crystal; symmetry; theory; result; measured
YHf2Ga9; P4/mmm; r²SCAN; "occupation n_4d per Y atom 2.5; barycentre of the filled part of the Y 4d band referenced to the Fermi energy -2.96 eV; occupation n_5d per Hf atom 3.3; barycentre of the filled part of the Hf 5d band referenced to the Fermi energy -3.08 eV; occupation n_4s per Ga atom 1.1; barycentre of the filled part of the Ga 4s band referenced to the Fermi energy -6.60 eV"; -
Tm2HoK3S6; C2/m; r²SCAN+rVV10; ΔHf -2.2 eV/atom; -
Mo4WNb3; P4/mmm; r²SCAN; "free-carrier plasma energy without interband screening 7.89 eV; lowest bulk plasmon energy 11.02 eV; plasmonic quality factor −ε1/ε2 at 633 nm 0.15; solar-weighted absorptance of an optically thick sample 33 %; daylight transmittance of a 10 nm film 19 %; width of the hyperbolic region 0.00 eV"; -
stannite SnHgCu2S4; -; r²SCAN; "reflectivity at 450 nm 24 %; reflectivity at 550 nm 25 %; reflectivity at 633 nm 27 %; reflectivity at 650 nm 28 %"; -
InSnS3; P-31m; r²SCAN+rVV10; "occupation n_5s per In atom 1.0; VBM-referenced center of mass of the occupied In 5s partial DOS -6.06 eV; occupation n_5p per In atom 1.5; occupation n_5s per Sn atom 1.2; VBM-referenced center of mass of the occupied Sn 5s partial DOS -7.96 eV; occupation n_5p per Sn atom 2.1"; -
AlNiCo3Ge3; R3; r²SCAN; "Im ε_inter at ħω = 3 eV 12; Im ε_inter at ħω = 5 eV 15"; -
zirconium monosulfide; P4/nmm; r²SCAN; ρλ along the worst axis 28.4 ×10⁻¹⁶ Ω m²; -
Zn2Pd3Mn; P4/mmm; r²SCAN; "average Bader volume of Mn 11.5 Å³; average Bader volume of Pd 17.1 Å³; average Bader volume of Zn 11.2 Å³"; -
Bi2Sn2Hg; P4/mbm; HSE06; theoretical band gap including spin-orbit coupling 0.00 eV; -
hafnia; Pca2_1; GW (G0W0 from r²SCAN); theoretical band gap 6.5 eV; HfO2 (phase not stated): band gap = 5.8 eV (approximate)
PdLaSb; F-43m; r²SCAN+rVV10; "average Bader volume of La 22.3 Å³; average Bader volume of Pd 22.5 Å³; average Bader volume of Sb 33.7 Å³"; -
KCa4B3O9; Ama2; r²SCAN shifted to the HSE06 gap; "long-wavelength index of refraction 1.71; high-frequency dielectric constant 2.91; refractive index n (λ = 589 nm) 1.72; Δn(λ → ∞) 0.032; birefringence at 589 nm 0.033; Vd 63"; -
La2Mg3SiP6; Pnma; r²SCAN shifted to the HSE06 gap; "refractive index along the a axis at 589 nm 3.83; refractive index at 589 nm for light polarized along b 3.50; real part of the refractive index for E ∥ c at 589 nm 3.63"; -
PtRhCa2P2; Pmc2_1; r²SCAN; "Ca 3d contribution to N(EF) in states per eV per Ca atom 0.30; Rh 4d contribution to N(EF) in states per eV per Rh atom 1.22; Pt 5d contribution to N(EF) in states per eV per Pt atom 0.38; P 3p contribution to N(EF) in states per eV per P atom 0.72"; -
AgY2Si3; Imm2; r²SCAN; "CIELAB lightness L* 74; CIELAB a* 1; yellowness (b*) -1; colour coordinate C* (CIELAB) 1"; -
FrLiLa2O4; Cmcm; r²SCAN; "electric field gradient Vzz at La -6.49 ×10²¹ V/m²; La quadrupolar asymmetry parameter ηQ 0.96; La NQCC (absolute value) 32.3 MHz; maximum lanthanum nuclear quadrupole resonance (NQR) frequency 6.24 MHz"; -
CrSnSe2; P21/m; r²SCAN+rVV10; "ħω_p 3.87 eV; rms band velocity at the Fermi level 6.41 ×10⁵ m/s; electrical resistivity times electron MFP 25.1 ×10⁻¹⁶ Ω m²; minimum plasma frequency 1.16 eV; maximum plasma frequency 5.03 eV; figure of merit ρλ along the optimal transport axis 14.9 ×10⁻¹⁶ Ω m²"; -
Nb4MnS8; P6_3/mmc; r²SCAN; "stiffness matrix element C11 195 GPa; stiffness matrix element C12 58.6 GPa; stiffness matrix element C13 19.2 GPa; stiffness matrix element C33 82.6 GPa; stiffness matrix element C44 33.1 GPa"; -
Cu8HfMg3; P3m1; r²SCAN; ρλ along the worst axis 18.2 ×10⁻¹⁶ Ω m²; -
SnMgSc2N; P4/mmm; r²SCAN; "nearest-neighbour Mg–N distance 2.17 Å; nearest-neighbour Sc–N distance 2.23 Å; nearest-neighbour Sc–Sn distance 3.11 Å"; -
PdFeSrAs2; I-4m2; r²SCAN; bulk modulus 62 GPa; -
V3CrMn; Cmcm; r²SCAN; total magnetic moment per atom 0.0 μB/atom; -
PtK3O2; Pnnm; r²SCAN; cohesive energy including spin-orbit coupling 3.32 eV/atom; -
Cs3SiTe3; C2/m; r²SCAN+rVV10; "nearest-neighbour Si–Si distance 2.44 Å; nearest-neighbour Si–Te distance 2.53 Å; nearest-neighbour Cs–Te distance 3.70 Å"; -